Computed values

Task: estimate the r2SCAN+D4 result for hexagonal GST-124 (R-3m).
Answer: formation energy -0.1 eV atom⁻¹
Experimentally, it has a formation enthalpy of -79.14 kJ/mol, or -0.1172 eV/atom (layered tetradymite-like, 298 K, silver-saturated, extrapolated from 455-505 K, EMF of galvanic cells).

Task: estimate the r²SCAN result for half-Heusler ZrIrAs (F-43m).
Answer: V/N 19 Å³ per atom

Task: estimate the HSE06 result for Li2AgBiSe3 (Cc).
Answer: calculated minimum vertical gap between the valence and conduction bands 2.20 eV

Task: estimate the HSE06, of the electrons alone, at long wavelengths result for Ac1 H1 Li1 Sb1 (P3m1).
Answer: refractive index 3.165 and optical anisotropy Δn 0.122

Task: estimate the r²SCAN result for As1 Na1 (P21/c).
Answer: magnetization M 0.0 Bohr magnetons per atom

Q: What does HSE06 give for As1 Se2 Tl1 (R-3m)?
A: The calculated minimum vertical gap between the valence and conduction bands is 0.50 eV.

Q: What does r²SCAN give for Al1 Ga2 Si1 Y2 (P-6m2)?
A: The charge-current spin polarization Pj (majority spin positive) is 0.0 %.

Q: What does optB86b-vdW give for Bi2InAlS5 (P3m1)?
A: The magnetization M is 0.0 Bohr magnetons per atom.